When Dy4Se7 (P-4m2, #115) is calculated with r2SCAN, the ΔEf is -1.95 eV atom⁻¹.
When CuGeAsTe (Pca21) is calculated with r2SCAN, the ΔEf is -0.07 eV atom⁻¹.
We ran r2SCANh on BaAg2O2 (I41/amd) and found that its ΔEf is -1.27 eV atom⁻¹.
When NdMn4Si2 (P42/mnm, #136) is calculated with r2SCAN, the ΔEf is -0.46 eV atom⁻¹.
We ran r2SCAN on InZr4N3 (P63/mmc, #194) and found that its ΔEf is -1.59 eV atom⁻¹.
We ran r2SCAN on Y2W2O7 (I41md, #109) (non-spin-polarized) and found that its ΔEf is -2.81 eV atom⁻¹.
We ran r2SCAN on Mo13Cr3 (Amm2, #38) and found that its ΔEf is 0.09 eV atom⁻¹.
We ran r2SCAN on V3Zn (Pm-3n) and found that its ΔEf is -0.02 eV atom⁻¹.
We ran r2SCAN on Mn2FeCoP2 (Pmc21) and found that its ΔEf is -0.58 eV atom⁻¹.
We ran r2SCAN on La36W5SeO72 (P-1, #2) and found that its ΔEf is -3.44 eV atom⁻¹.
When Cu2CdSiTeS3 (Cm, #8) is calculated with HSE06, the ΔEf is -0.54 eV atom⁻¹.
When Ce5CO4 (I4/m, #87) is calculated with r2SCAN, the ΔEf is -2.59 eV atom⁻¹.
We ran r2SCAN on Ta2Nb2Ru (R-3m, #166) (non-spin-polarized) and found that its ΔEf is -0.17 eV atom⁻¹.
We ran HSE06 on InAsO3 (R3m, #160) and found that its ΔEf is -1.39 eV atom⁻¹.
We ran r2SCAN on Sc14Zr21N28S (R-3) (no spin) and found that its ΔEf is -1.85 eV atom⁻¹.
We ran r2SCAN on NaYO2 (R-3m) and found that its ΔEf is -3.04 eV atom⁻¹.